Pr6RuBr10 [P-1, No. 2] by r2SCAN+rVV10 -> net non-4f magnetic moment 0.00 μB per formula unit
NbV4N2 [C2/m, No. 12] by r2SCAN -> electric field gradient (EFG) Vzz at niobium nuclei 5.45 ×10²¹ V/m², Nb-site field-gradient asymmetry parameter 0.14, magnitude of CQ(Nb) 42.2 MHz, highest-frequency Nb NQR line 7.02 MHz, electric field gradient (EFG) Vzz at nitrogen nuclei -0.56 ×10²¹ V/m², N-site field-gradient asymmetry parameter 0.55
La5Rh2Au5 [C2/m, No. 12] by r2SCAN -> interband ε2 at 3 eV 10, interband ε2 at 5 eV 7.1
YAuSb [P63/mmc, No. 194] by r2SCAN -> ρ × λ (worst axis) 518 ×10⁻¹⁶ Ω m²